Simulation summary

Task: estimate the rev-vdW-DF2 result for WF$_{6}$ adsorbed on clean tetragonal W$_{2}$N(001) (β-Mo$_{2}$N type) (coverage 0.68 per nm², intact) (remark: partly dissociated, with a bond stretched by over 18%; the surface is metastable, as it has a lower form).
Answer: shortest bond from adsorbed W to substrate W 2.64 Å